## C22H18O8Zn (space group C2)
r2SCAN+rVV10 results
m*h,b: 1.4 m0

## Ba3Nb4O15Ti (space group Pc)
r2SCAN meta-GGA results
a-axis hole effective mass: 1.2 m0

## In2S3Zr (space group P21/m)
r2SCAN+rVV10 results
hole effective mass at 3° from the c axis: 0.17 m0
m*h,b: 1.1 m0
hole eff. mass (3° from bc-plane normal): 1.2 m0

## NaTiF5 (space group C2/c)
r2SCAN meta-GGA results
hole eff. mass (4° from bc-plane normal): 6.7 m0
m*h,b: 8.5 m0
hole effective mass at 4° from the c axis: 33 m0

## F6MoRbSn (space group Imma)
r2SCAN+U results
m*h,b: 1.2 m0
a-axis hole effective mass: 2.5 m0
hole effective mass along [001]: 9.3 m0

## andalusite-type Al2GeO5
r2SCAN meta-GGA results
m*h,b: 2.0 m0
a-axis hole effective mass: 3.0 m0
hole effective mass along [001]: 11 m0

## BaSn2O3 (space group C2)
r2SCAN meta-GGA results
hole effective mass at 9° from the c* axis: 1.4 m0
m* of holes at 9° from the a-axis: 4.0 m0
m*h,b: 6.6 m0

## CePmRb2S4 (space group P2/m)
r2SCAN+rVV10 results
m*h,b: 20 m0